Computed values

Task: estimate the PBEsol ΔSCF on r2SCAN+rVV10 geometries result for a surface Hf atom (bonded to 6 O, and to O of the adsorbate; 1.9 Å below the adsorbate-free surface's top heavy atom; one of 2 alike) beside the adsorbed product of the step Mo(CO)6 → Mo(CO)5* + CO on (-111)-oriented monoclinic HfO2 after surface hydroxylation (2.3 × 10¹⁴ terminal and 2.3 × 10¹⁴ bridging OH groups/cm²) (adsorbed at an areal density of 0.76/nm²) (remark: its lab check passed, but had no case like this; the product may have lower forms; less sure for a transition metal in a compound).
Answer: core-level Hf 4f7/2 binding-energy shift (relative to the substrate's own line) 0.16 eV